rVV10 gives PbGeF4 (P21) a m<sub>e</sub>* of 1.13 m_0. DFT (r2SCAN) predicts that monoclinic Ru<sub>2</sub>GeSi (P2<sub>1</sub>) (remark: doubtful: the gap is so narrow that the bands may be inverted) has a m<sub>e</sub>* of 1.16 m_0. DFT (r2SCAN) predicts that Cd3Se2S (Cmc21) has a m<sub>e</sub>* of 0.11 m_0. DFT (r2SCAN) gives AgHgAsS3 (Cc) a m<sub>e</sub>* of 0.65 m_0. revPBE gives tetragonal HfZrGe<sub>2</sub>O<sub>8</sub> (I-4) a m<sub>e</sub>* of 0.74 m_0. DFT (r2SCAN) predicts that rhombohedral Li<sub>2</sub>HCl (R-3m) has a m<sub>e</sub>* of 0.48 m_0. DFT (PBE) predicts that B8As4BiSb3 (I-4m2) has a m<sub>e</sub>* of 0.31 m_0. DFT (PBEsol) predicts that rhombohedral Cd<sub>3</sub>HgSTe<sub>3</sub> (R3m) (remark: doubtful: the gap is so narrow that the bands may be inverted) has a m<sub>e</sub>* of 0.03 m_0. DFT (PBEsol) predicts that rhombohedral MgHg<sub>3</sub>Zn<sub>4</sub>S<sub>8</sub> (R3m) has a m<sub>e</sub>* of 0.10 m_0. DFT (r2SCAN) gives monoclinic In<sub>4</sub>AlSb<sub>5</sub> (Cm) a m<sub>e</sub>* of 0.03 m_0. DFT (PBEsol) predicts that ZrAsPS6 (Pm) has a m<sub>e</sub>* of 0.71 m_0. DFT (PBE) gives a sheet of Ga8Se5S3 a m<sub>e</sub>* of 0.19 m_0.